Compound, Symmetry, System, measured, Functional, Remark, Result
K4TiCO6, C2, -, -, DFT (r2SCAN), -, calculated band gap 4.3 eV
CdS, P6_3mc, -, "CdS (wurtzite, P63mc): hole mass 0.8 m_e", DFT (PBEsol), -, hole mass (harmonic mean over directions) 0.292 m_e
Cd4SSe2Te, Pm, -, -, LAK, -, calculated band gap 1.2 eV
MoAlN2, P3m1, -, -, DFT (PBEsol), -, density of states within about 0.2 eV of the Fermi level 0.730 states/eV per atom; mean Fermi velocity 2.392 10⁵ m/s
YAlBN3, P-3m1, -, -, rVV10, -, formation energy -0.1 eV per atom
Zr5HfN6, Pmmm, -, -, PET-OMat-S (machine-learned potential), -, bulk modulus 239 GPa
ordered In0.75Ga0.25Te, P3m1, under biaxial strain of +1% in the (0001) plane, -, PBE+D3(BJ), -, "energy relative to the unstrained cell 1.224 meV/atom; mean in-plane stress, positive in tension 0.542 GPa"
CaSc2Sn2, P4mm, -, -, PET-OMAD-S (machine-learned potential), -, elastic constant C44 5.41 GPa
PbI2, -, sheet, -, HSE06@PBE, -, ionization energy 6.7 eV
FeNi4, C2/m, +1.6% uniaxial strain along [100], -, DFT (PBE), -, longest distance from Fe to its first shell of neighbours 2.530 Å; mean transverse strain -0.380 %
Cd4TeSe3, P-43m, -, -, PBEsol+D3, -, lowest optical phonon at the zone centre (negative if imaginary) 29.88 cm⁻¹
Ge3C2S2, P3, under biaxial strain of +2% in the (0001) plane, -, DFT (PBEsol), -, "density of states within about 0.4 eV of the Fermi level 0.191 states/eV per atom; energy relative to the unstrained cell 1.678 meV/atom; mean in-plane stress, positive in tension 0.942 GPa"
HfZrSe4, C2/m, +6.75% shear strain between [010] and [001], -, vdW-DF-cx, without LO-TO splitting, highest zone-center phonon 240 cm⁻¹
Hf2W3N5, R-3m, -, -, PET-OMAD-S (machine-learned potential), without LO-TO splitting, highest zone-center phonon 567 cm⁻¹
MgI2, R-3m, -2.4% biaxial strain in the (0001) plane, -, GW (G0W0@PBE), -, calculated band gap 4.7 eV
CaZn2P2, P-3m1, under biaxial strain of -3% in the (10-10) plane, -, PBE0, -, calculated smallest direct gap 2.511 eV
Ti5SiN8, I-4, [100] axis strained uniaxially by +1%, -, DFT (PBE), -, volume 12 Å³ per atom
Hf2TeSeS2, -, "sheet, +1.5% biaxial strain in its plane", -, PET-MAD-S 1.6+D3(BJ) (machine-learned potential), -, "energy relative to the unstrained cell 4.194 meV/atom; mean in-plane stress, positive in tension 1.069 N/m"
α-Ti, P63/mmc, -2.4% biaxial strain in the (0001) plane, -, vdW-DF-C09, -, "density of states within about 0.2 eV of the Fermi level 1.026 states/eV per atom; mean Fermi velocity 2.789 10⁵ m/s; energy relative to the unstrained cell 14.35 meV/atom; mean in-plane stress, positive in tension -5.646 GPa"
WTeO6, P4mm, -, -, PET-OMAD-S (machine-learned potential), -, lowest optical phonon at the zone centre (negative if imaginary) -144.4 cm⁻¹
Li3PS2Se2, Fmm2, -, -, DFT (r2SCAN), -, hole mass (harmonic mean over directions) 1.321 m_e
Mg4Zn3O7, R-3m, "R-3m site ordering, fraction of unlike pairs = 14%", -, rigid-ion Morse (force field), -, energy relative to the R3m order 0.135 meV/atom
ordered Zr0.25Ti0.75O2, C222, [001] axis strained uniaxially by -0.8%, -, GFN1-xTB (tight binding), -, "energy relative to the unstrained cell 0.341 meV/atom; uniaxial stress, positive in tension -1.271 GPa"
As2Te3, C2/m, +1.6% uniaxial strain along [100], -, PET-OMat-S+D3(BJ) (machine-learned potential), -, lowest optical phonon at the zone centre (negative if imaginary) 51.48 cm⁻¹